Computed values

Bi₃RuNb₁₂O₃₆ (P1, triclinic), (10-2) surface plane by r2SCAN meta-GGA → E_surf 0.7 J m-2
LaMg5Zn2 (Immm), (103) surface by r2SCAN meta-GGA → WF 3.7 eV
double perovskite Ba₂YBiO₆ (Fm-3m, cubic) by r2SCAN+rVV10 → DOS effective mass of electrons mde 1.07 m_0, valence-band DOS effective mass 7.14 m_0, minimum energy separation to the next conduction band for states near the CBM 2.23 eV, electron effective mass in the lightest direction 0.51 m_0, heaviest principal electron mass 0.51 m_0, splitting between the spin-up and spin-down conduction band minima 0.00 eV
SrZrNi₂As₂ (P6₃/mmc, hexagonal) by r2SCAN meta-GGA → elongation of the equilibrium crystal habit 1.08, flatness of the Wulff construction 1, fractional area of the dominant set of symmetry-equivalent faces on the Wulff polyhedron 40 %, weighted surface energy γ̄ (Wulff shape) 1.19 J m-2, formation energy at a particle size of 5 nm -0.776 eV atom⁻¹, sphericity (Wulff construction) 0.95
K₃PdHg₂ (Immm, orthorhombic) by r2SCAN meta-GGA → bulk modulus K 10 GPa
thortveitite-type magnesium pyroarsenate (C2/m, monoclinic) by r2SCAN+rVV10 → shear modulus 58 GPa, Young modulus 149 GPa
YSc₂S₄ (C2/m, monoclinic) by r2SCAN meta-GGA → density ρ 3.37 g/cm3, decomposition energy (negative if stable) 14 meV atom⁻¹, atomisation energy per atom 5.70 eV atom⁻¹, density of states at the Fermi level 0.30 per eV per atom
perovskite-type SmRh₃B by r2SCAN meta-GGA → density ρ 10.50 g/cm3, decomposition energy (negative if stable) -54 meV atom⁻¹, density of states at the Fermi level 0.57 per eV per atom
Zr₂GeTe (R3m, rhombohedral) by r2SCAN+rVV10 → formation energy -1.0 eV atom⁻¹
Ca₃Bi₂O (Pbam, orthorhombic) by r2SCAN meta-GGA → formation energy -1.6 eV atom⁻¹
Ti₄NbBi₄ (I4/m, tetragonal) by r2SCAN meta-GGA → formation energy -0.2 eV atom⁻¹
Sc4Bi3Te (Cmmm), interstitial F by r2SCAN+rVV10 (remark: sensitive to the k-mesh) → binding energy (BE) of one additional F atom 3.47 eV